Computed values

| crystal | space group | functional | remark | highest-frequency Γ mode without LO–TO splitting [cm^-1] |
|---|---|---|---|---|
| Rh$_4$Co$_5$ | I4/mmm, tetragonal | PET-OMat-S (machine-learned potential) | without LO-TO splitting | 240 |